crystal, space group, case, functional, defect formation energy [eV]
Ga2Al, "P4/mmm, No. 123", "neutral gallium on the aluminum site, 54-atom supercell, Ga-rich conditions", r2SCAN, 0.49
MgAgZn2Se4, "I-42m, No. 121", "neutral silver on the magnesium site, 32-atom supercell, referenced to the pure elements", PET-OMat-S (machine-learned potential), 2.38